At the r²SCAN level, ZnO(000-1) with a VSn2 overlayer shows an interfacial energy of -0.94 J/m^2.
According to r2SCAN+rVV10 with HSE06 band edges, the Bi2O3(10-1) (P2_1/c)/Si(100) (Fd-3m) heterointerface has an electron barrier from the substrate into the film of 0.27 eV.
According to r²SCAN, Rh3FeSc4 (No. 139) has a ρλ along the worst axis of 24.2 ×10⁻¹⁶ Ω m².
At the r²SCAN level, Pt2La5 (No. 15) shows an electric field gradient (EFG) Vzz at platinum nuclei of 25.8 ×10²¹ V/m² and a quadrupole asymmetry parameter for platinum of 0.82.
At the r²SCAN level, Zn4P6N12Se (No. 217) shows an effective mass of the hole polaron of 8.4 mₑ.
At the r²SCAN level, the 193Ir Mössbauer spectrum of CrRu2Ir (P4/mmm) shows a quadrupole splitting (QS) at the Ir site of -0.93 mm/s, an electric field gradient (EFG) Vzz at iridium nuclei of -6.00 ×10²¹ V/m² and a quadrupole asymmetry parameter for iridium of 0.00.
At the HSE06 level, S on Bi's site in Bi2Se2S (R3m) (site 3a at 0 0 0.2) shows a (1-/1+) level relative to the valence band maximum of 0.58 eV and a (1-/1+) level's depth below the conduction band minimum of 0.53 eV.
According to r²SCAN, Ti6Pd5Sn (Cmmm) has an antiferromagnetic ordering temperature of 104 K, a MFA critical temperature Tc of 296 K and a ΘCW of 272 K.
At the DD-RSH-CAM level, a magnesium vacancy in Ga2MgSe2S2 (No. 166) shows a (0/2+) level relative to the valence band maximum of 0.96 eV.
At the HSE06+SOC level, In0.0625Al0.3125Ga0.625N/GaN on GaN(10−10) (remark: the electron barrier from the first layer into the second missed its lab check) shows an electron barrier from the first layer into the second layer of -0.130 eV.
At the r2SCAN+SOC level, free holes in Mo5Cu4O17 (No. 2) (remark: The undoped crystal's own electrons and holes change the coefficient by 10 μV/K or more up to 10¹⁸ per cm³ at 600 K and up to 10²⁰ at 900 K, and the second set's often at heavier doping and lower temperature too. Those values, of which some even have their sign reversed, hang on the gap, and on giving electrons and holes the same relaxation time. r2SCAN usually makes a gap too narrow. HSE06 gives these bands a gap of 1.65 eV; The holes are so heavy that they may hop rather than move in bands, which the calculation assumes) shows an absolute Seebeck coefficient S(T = 900 K) at doping level N = 1e+18 cm⁻³ of -194 uV/K.
At the r2SCAN+rVV10 level, In2CuPSe2 (No. 119) shows a square root of the c-axis mean-square displacement (MSD) of Cu at 298 K of 0.153 Å, a u_rms of Cu perpendicular to c at 298 K of 0.136 Å, a square root of the c-axis mean-square displacement (MSD) of In at 298 K of 0.115 Å, a u_rms of In perpendicular to c at 298 K of 0.112 Å, a square root of the c-axis mean-square displacement (MSD) of P at 298 K of 0.109 Å and a u_rms of P perpendicular to c at 298 K of 0.107 Å.
At the r²SCAN level, the 197Au Mössbauer resonance in KCdAu3C6N6 (No. 149) shows a quadrupole splitting (QS) at the Au site of -9.16 mm/s, an electric field gradient (EFG) Vzz at gold nuclei of -86.3 ×10²¹ V/m² and a quadrupole asymmetry parameter for gold of 0.06.
At the HSE06+SOC level, Ca2CdP2 (Cmc21) shows a carrier concentration n = p in the undoped material at 900 K of 3.1e+14 cm^-3.
According to r2SCAN with HSE06 band edges, niobium on the titanium site in Ti2BaF10 (No. 15) (defect formation energy minimized over growth conditions) (remark: further charges may be stable) has a formation energy at the VBM for charge state +1 of -5.14 eV and a formation energy at the VBM for charge state 0 of 0.27 eV.
According to r2SCAN+rVV10, Ba6TeS4 (Cmcm) has an electronic density of states N(EF) with SO coupling of 0.33 per eV per atom.
At the r²SCAN level, Y2ScAu2 (P4/mbm) shows an elastic anisotropy index Aᵁ of 1.5.
At the HSE06 level, the hafnium-vacancy pair (Hf(Al)–V(O)) in θ-Al2O3 (No. 12) (remark: Hf_Al–v_O(+3) is lower with its parts further apart) shows a net magnetic moment of the defect with charge +3 of 0 μ_B.
According to r²SCAN, the 197Au Mössbauer resonance in Au2ScSi (No. 63) has a quadrupole splitting (QS) at the Au site of 0.99 mm/s, an electric field gradient (EFG) Vzz at gold nuclei of 8.43 ×10²¹ V/m² and a quadrupole asymmetry parameter for gold of 0.81.
At the G0W0 from HSE06 level, stephanite (Ag5SbS4) (geometry optimized with r2SCAN) shows a theoretical band-gap energy of 1.86 eV. Experimentally, it has a band gap of 1.6 eV (stephanite).
According to DD-RSH-CAM, an oxygen vacancy in TiZrPb2O6 (No. 99) (Wyck. 4d, x/a = 0.26, y/b = 0.26, z/c = 0.35) (remark: further charges may be stable) has a (0/1+) level's depth below the conduction band minimum of 0.17 eV.
According to r2SCAN+U+rVV10, VTl2Cl6 (No. 139) has a 6s-projected electron count per Tl site in the occupied bands of 2.0, an occupied Tl 6s band center relative to the valence band maximum of -2.99 eV, a 6p-projected electron count per Tl site in the occupied bands of 0.7, a 3d-projected electron count per V site in the occupied bands of 3.3, an occupied V 3d band center relative to the valence band maximum of -2.77 eV and a 3p-projected electron count per Cl site in the occupied bands of 5.4.
According to HSE06+SOC, n-type carriers in Pt3Sb (No. 139) has an absolute Seebeck coefficient S(T = 900 K) at doping level N = 1e+20 cm⁻³ of -4 uV/K.
At the r²SCAN level, Ir2LaB2C (No. 139) shows an Ir quadrupolar coupling magnitude of 717 MHz, a highest nuclear quadrupole resonance frequency of iridium of 359 MHz, an electric field gradient (EFG) Vzz at boron nuclei of -1.25 ×10²¹ V/m², a B quadrupolar coupling magnitude of 1.23 MHz and a highest nuclear quadrupole resonance frequency of boron of 0.614 MHz.
At the r2SCAN+SOC level, Ga2Mn3CrC2 (No. 156) shows a Cr orbital moment for magnetization along the c axis of -0.012 μ_B and an orbital moment per Cr atom (M ∥ a) of -0.007 μ_B.
According to HSE06+SOC, Ca2Sb2O2Se3 (C2/m) has a Seebeck coefficient α at 300 K without doping of 50 uV/K and a Seebeck coefficient α at 600 K without doping of 1 uV/K.
According to r2SCAN with HSE06 band edges, molybdenum at an interstitial site in cubic Sc2O3 (No. 206) (remark: further charges may be stable) has a zero-phonon energy for hole capture at a centre of charge +2 of 2.89 eV.
At the G0W0 from HSE06 level, famatinite-type Cu3SbSe4 (HSE06-optimized structure) shows a theoretical band-gap energy of 0.36 eV. In the lab, it shows a band gap of 0.31 eV (298 K).
At the r²SCAN level, PdRuZr4 (No. 65) shows an electron population outside the atomic regions per formula unit of 0.35.
According to r²SCAN, AuSb2As (No. 166) has an electric field gradient (EFG) Vzz at gold nuclei of -3.87 ×10²¹ V/m², a quadrupole asymmetry parameter for gold of 0.00, an Au quadrupolar coupling magnitude of 51.2 MHz and a highest nuclear quadrupole resonance frequency of gold of 25.6 MHz.
According to HSE06, an oxygen vacancy in WLa6O12 (No. 148) (Wyckoff position 18f (0.04, 0.81, 0.4)) (remark: further charges may be stable) has a (1+/2+) level relative to the valence band maximum of 3.66 eV and a (1+/2+) level's depth below the conduction band minimum of 0.91 eV.
At the r2SCAN+rVV10 with HSE06 band edges level, interstitial selenium in ordered SrSe0.25S0.75 (No. 12) (defect formation energy minimized over growth conditions) shows a formation energy with the Fermi level at midgap of 1.61 eV.